First-principles data

Formula & Symmetry & System & Method & Result \\
\hline
Ba$_{2}$NiPtRu$_{2}$Ge$_{4}$ & P$\bar{4}$m2 & - & optB88-vdW & N(E) within ~0.2 eV of E$_{F}$ 0.344 states/eV per atom \\
Ge$_{3}$Si$_{2}$C & P3m1 & under +4.5% shear between [11$\bar{2}$0] and [0001] & GGA-PBEsol & N(E) within ~0.2 eV of E$_{F}$ 0.134 states/eV per atom; energy relative to the unstrained structure 5.797 meV atom⁻¹; σ$_{shear}$ 2.294 GPa \\
ScPt2Zn2 & P4/mmm & on the lattice of LaPt2Zn2 & HSE & N(E) within ~0.2 eV of E$_{F}$ 0.403 states/eV per atom \\
USiS & P4/nmm & - & DFT-LDA & N(E) within ~0.2 eV of E$_{F}$ 1.655 states/eV per atom; degree of spin polarisation around E$_{F}$ 46.77 %; maximum spin magnetic moment on a single atom 1.178 μB \\